{"formula": "Σ5 (310)[001] symmetric tilt grain boundary in diamond-cubic Si", "xc": "r2SCAN", "shortest Si–Si interatomic distance [Å]": 2.32}
{"formula": "wurtzite GaN doped with 25% Sb on the cation sites", "case": "stress-free, one quasi-random Ga36Sb12N48 cell", "xc": "r²SCAN+rVV10", "remark": "not checked against measurements", "open-circuit LA velocity along c, v_L^D [km/s]": 6.67}
{"formula": "Si-Si bond breaking by HO2⁻ in water via the O-O-preserving pathway for silicon modeled as a Si(OH)3-SiH3 cluster", "case": "3 further explicit waters, etchant at 1 mol/L, associative path", "xc": "ωB97M-V/C-PCM//B3LYP-D4", "remark": "this method missed its lab check; the change with temperature is unreliable", "log10 of the per-bond transition state theory rate in s⁻¹ at 80 °C in 1 M etchant": 7.6}
{"formula": "amorphous oxide of In and Zn in the atomic ratio 1:2", "case": "Zn atom (neighbours O at 1.96, 2.04, 2.08 and 2.09 Å; H at 1.73 Å; nearest metal Zn at 2.60 Å; 1.73 Å from the defect) at interstitial H (charge -1; as H on metal; nearest metals Zn at 1.7 Å, Zn at 1.7 Å, Zn at 1.8 Å, Zn at 2.8 Å and In at 3.2 Å)", "xc": "HSE06 ΔSCF on r²SCAN geometries", "remark": "not checked against measurements; a learned potential made the glass; it may ionize in a larger cell; usually not the lowest form at this charge; without the cell's charged background, about 0.2 eV higher per unit of positive charge", "core-electron binding energy shift ΔCEBE of Zn 2p from the Zn mean in the defect-free film [eV]": -0.44}
{"formula": "reaction CuCl* + Al* → AlCl* + Cu* on Al-terminated θ-CuAl2(001) precovered with 15.7 Al per nm²", "case": "1.46 nm² cell", "xc": "optB88-vdW//rev-vdW-DF2", "remark": "the same calculation in rev-vdW-DF2 missed its lab check on clean surfaces' barriers; the surface itself rearranges; an adsorbed state may be short-lived; the barrier may be too low, as DFT didn't follow the whole path; only an estimate, as no saddle converged", "E_TS − E(separately adsorbed products) [eV]": 0.96}
{"formula": "the gas-phase ion-pair formation e⁻ + GaMe2 → GaMe⁺ + CH3⁻ + e⁻", "xc": "PBE0-D3(BJ)//ωB97X-D3(BJ)", "remark": "not checked against measurements", "thermochemical onset at 0 K [eV]": 9.24}
{"formula": "bimolecular oxidative-addition reaction between IrCl3(g) and SiH4(g) producing IrH(SiH3)Cl3(g)", "xc": "PBE0-D3(BJ)//ωB97X-D3(BJ)", "remark": "the same calculation in ωB97M-V missed its lab check on activation energies; spin-contaminated; a lower saddle may exist; strong spin-orbit coupling is left out", "TS enthalpy at 298 K relative to separated reactants (singlet pathway, step 2 of 2) [kJ/mol]": -95.6}
{"formula": "anatase TiO2", "sg": "No. 141", "case": "Ti-site Y, charge +1, spin 1, about D2d symmetry, nucleus: Ti with 6 O at 1.83 to 2.14 Å, 2.14 Å from the atom with the most spin, mean of 4 alike", "xc": "HSE06", "remark": "a lower, rearranged state exists", "l = 1 component of the spin population in the atom's PAW sphere [electrons]": -0.003, "N_d↑ − N_d↓ in the atom's PAW sphere [electrons]": -0.018}
{"formula": "substitutional Pt at a site 2.5 Å below the Mo(111) surface", "xc": "RPBE on rescaled rev-vdW-DF2 geometries", "remark": "the same calculation in rev-vdW-DF2 missed its lab check on pure metals", "formation energy of substitutional Pt on the Mo site (referenced to the elemental solids) [eV]": 0.52, "segregation energy relative to the equivalent site 5.2 Å below the surface (negative if this site is favored) [eV]": 0.00}
{"formula": "a-SiCN:H (39 at.% H, Si36N22C28H54)", "case": "reaction Si-N + NH3 → Si-NH2 + H-N of one molecule with one Si-N bond, at one 1.72 Å bond picked as typical, with the attacked Si bonded to 3 N and 1 C, and the leaving N to 1 H and 2 Si at angles of 118° and 128° to the bond", "xc": "PBE0-D3(BJ) on r²SCAN+rVV10 geometries", "remark": "barely checked against measurements; the glass is a bond-switching model; other bonds change too; probably about 0.2 eV too low, to judge by coupled cluster on molecules; the highest of 2 saddles", "transition state energy E_TS (referenced to the free gas and pristine glass) [eV]": 2.85, "activation energy relative to the molecule's lowest-energy state next to the bond [eV]": 2.58}
{"formula": "V", "sg": "No. 229", "case": "N interstitial migration, at the highest saddle for diffusion in three dimensions, N next to 4 V", "xc": "r2SCAN", "remark": "run without spin, though r2SCAN would give the crystal moments", "nearest N–V separation [Å]": 1.91, "distance from N to the nearest ideal V lattice site [Å]": 1.67, "jump length λ of the nitrogen atom [Å]": 1.49}
{"formula": "(101)-oriented α-cristobalite SiO2 with single ≡Si–OH groups at a surface concentration of 4.9 nm⁻²", "case": "reaction O-H* + MoO2Cl2 → O-MoO2Cl* + HCl at a full inhibitor layer of (dimethylamino)trimethylsilane (bound by SiMe3(NMe2) + H* → SiC3H9* + C2H7N; 2.5 per nm²), less one molecule per cell,, 1.63 nm² cell, gas at 10 Pa", "xc": "transition-state theory on r²SCAN+rVV10", "remark": "not checked against measurements; with estimated vibrations", "log₁₀ of the net reaction rate per surface site (s⁻¹) at 250 °C, side reactions ignored": -1.4, "log₁₀ of the net reaction rate per surface site (s⁻¹) at 400 °C, side reactions ignored": -1.3, "log₁₀ of the net reaction rate per surface site (s⁻¹) at 550 °C, side reactions ignored": -1.2}